DFT results

With r2SCAN+rVV10 on r2SCAN geometries, we obtain for an extra Sn atom in amorphous In2O3 (charge +4, Fermi level at mid-gap, mean over cells' lowest sites) (remark: not checked against measurements; a learned potential made the glass) an E_sol (ref. bulk Sn) of -4.53 eV and a solution energy referenced to the isolated Sn atom of -7.92 eV.
With HSE, we obtain for Ca on Ga's site next to Mg on Ga's site in beta-Ga2O3 in C2/m (in its lowest form at each charge) (remark: the pair may not be bound; its two charges lie on unlike sites or axes; not checked against measurements) an E(-1/0) - E_VBM of 1.04 eV, a linear pressure coefficient of ε(0/-1) − E_VBM of 4 meV/GPa and a pressure derivative of the (0/-1) level depth below the conduction-band minimum of 43 meV/GPa.
Calculations on the band of the Si-O stretch of OH bonded to Si (the lower in wavenumber of 2 such; 6 modes per cell) at the reacting site before the step O-H* + Hf(NMe2)4 → O-Hf(NMe2)3* + HNMe2 on 4H-SiC(0001), with one OH on each top Si atom (1.0 nm² cell) with r2SCAN+rVV10 (remark: not checked against measurements; an idealized termination) yield an integrated IR absorption intensity per cell, polarised along the surface normal of 2.9 km/mol.
Calculations on a surface Ge atom (bonded to 3 Ge, and to S of the adsorbate; 0.7 Å below the adsorbate-free surface's top heavy atom) beside intact adsorbed H2S on bare Ge(100) slab with p(2×2) dimer buckling (coverage 0.78 per nm²) with r2SCAN ΔSCF on r2SCAN+rVV10 geometries (remark: its lab check passed, but had no case like this; a 3p hole stands in for the 3d one) yield a Ge 3d5/2 binding energy (referenced to the vacuum level of the adsorbate-free surface, calibrated to one measured line) of 34.16 eV, a Ge 3d5/2 binding energy shift relative to the substrate peak of 0.36 eV, a Ge 3d5/2 BE shift from the substrate line (initial-state part only) of 0.28 eV and a final-state term of ΔEB(Ge 3d5/2) relative to the substrate peak of 0.08 eV.
With r2SCAN on HSE06 geometries, we obtain for a nitrogen antisite on the oxygen site complexed with an oxygen antisite on the nitrogen site in sinoite (Si2N2O) (charge +1, spin 1/2, about C1 symmetry, nucleus: N with 3 Si at 1.71 to 1.73 Å, 2.76 Å from the atom with the most spin) (remark: in a test radical the isotropic part was over 25% off the all-electron value) an isotropic ¹⁴N hfcc of 2.30 MHz and a nitrogen-14 anisotropic hyperfine parameter (A∥ − a)/2 of 2.57 MHz.
With LAK on r2SCAN geometries, we obtain for an H atom (neighbours In at 1.92 Å (which has 4 O), In at 2.03 Å (4 O); nearest O at 2.63 and 2.65 Å) at an O vacancy holding one H (charge +1; as H on metal; the missing O was bonded to 3 In and 1 Zn; nearest metals In at 2.1 Å, Zn at 2.4 Å, In at 2.6 Å, In at 2.7 Å and In at 3.0 Å) in a-InZnO (In:Zn = 2:1) (remark: such values missed their lab check, which had only other elements; a learned potential made the glass; includes a lasting rearrangement of the glass) a ²H QCC (C_Q) of 0.045 MHz and a quadrupolar asymmetry parameter ηQ of 0.43.
Calculations on the reaction Rh(CH2CHCH2)(CO)2* → Rh(CH2CHCH2)(CO)* + CO* on Al/Rh-terminated RhAl(110) precovered with 15.8 Rh per nm² (1.01 nm² cell) with rev-vdW-DF2 (remark: this method missed its lab check on clean surfaces' barriers) yield a transition-state level on the energy profile, with the gas-phase reactant as zero of -3.58 eV and an ETS(covered) − ETS(clean), both relative to the gas phase of -0.91 eV.
With rev-vdW-DF2, we obtain for O2 adsorbed on Ru(10-15) precovered with 1.8 acac per nm² (1.69 nm² cell, acac: acetylacetonate) (remark: an adsorbed state may be short-lived; only a state on top of the layer, and a chemisorbed one may have been missed; it may split as it lands) a net Bader charge of the adsorbate of -0.16 e, an adsorbate-induced work function change of 0.42 eV and a highest harmonic vibrational frequency of the adsorbate of 1386 1/cm.